First-principles data

Within r2SCAN, MoCo2 in #63 (at 10 gigapascals) is found to have a maximum first-shell Mo–neighbour separation r_max of 2.567 Å and a dilatation ΔV/V of -3.260 %.
Within r2SCAN, Hf2Mo in #63 (+2% [010] uniaxial strain) is found to have a maximum first-shell Mo–neighbour separation r_max of 2.970 Å.
Within r2SCAN+D3(BJ), ZrMoS4 in #6 (-1.5% (001) biaxial strain) is found to have a maximum first-shell Mo–neighbour separation r_max of 2.448 Å and a relative change in the (001) interplanar spacing of 0.862 %.
ScMo5 in #12 (+1.5% (001) biaxial strain) was studied in r2SCAN, where its maximum first-shell Mo–neighbour separation r_max equals 3.386 Å and its relative change in the (001) interplanar spacing equals -1.090 %.
Within r2SCAN, MoS3 in #74 (+1% (001) biaxial strain) is found to have a maximum first-shell Mo–neighbour separation r_max of 2.408 Å and a relative change in the (001) interplanar spacing of -1.295 %.
Within PBEsol, Mn3Mo in #71 (-1.6% (001) biaxial strain) is found to have a maximum first-shell Mo–neighbour separation r_max of 3.006 Å and a relative change in the (001) interplanar spacing of 1.669 %.
MoNi5 in Cmmm (at 2 GPa) was studied in r2SCAN, where its maximum first-shell Mo–neighbour separation r_max equals 2.519 Å and its dilatation ΔV/V equals -0.818 %.
Within r2SCAN, Mo3WO12 in #8 (at 4 gigapascals) is found to have a maximum first-shell Mo–neighbour separation r_max of 1.785 Å and a dilatation ΔV/V of -2.847 %.
MoW3 in #71 (-2% (010) biaxial strain) was studied in r2SCAN, where its maximum first-shell Mo–neighbour separation r_max equals 2.752 Å and its relative change in the (010) interplanar spacing equals 1.595 %.
β′-MoO3 in P21/c (+2% biaxial strain in the (001) plane) was studied in PBEsol, where its maximum first-shell Mo–neighbour separation r_max equals 2.195 Å and its relative change in the (001) interplanar spacing equals -0.838 %.
Within r2SCAN, LaMoN3 in Pmc21 is found to have a maximum first-shell Mo–neighbour separation r_max of 2.007 Å.
Within r2SCAN, Mo3Cr in #71 (+2% (001) biaxial strain) is found to have a maximum first-shell Mo–neighbour separation r_max of 2.727 Å and a relative change in the (001) interplanar spacing of -1.901 %.
MoWGe4 in Cmmm (at 3 GPa) was studied in r2SCAN, where its maximum first-shell Mo–neighbour separation r_max equals 2.748 Å and its dilatation ΔV/V equals -1.569 %.
orthorhombic MoB (+2.4% (100) biaxial strain) was studied in r2SCAN, where its maximum first-shell Mo–neighbour separation r_max equals 2.585 Å and its relative change in the (100) interplanar spacing equals -1.540 %.
La2CrMoO8 in C2 (+3% uniaxial strain along [001]) was studied in PBEsol, where its maximum first-shell Mo–neighbour separation r_max equals 1.784 Å and its mean strain normal to the load axis equals -0.914 %.
Within r2SCAN, HgMoO4 in #15 is found to have a maximum first-shell Mo–neighbour separation r_max of 1.936 Å.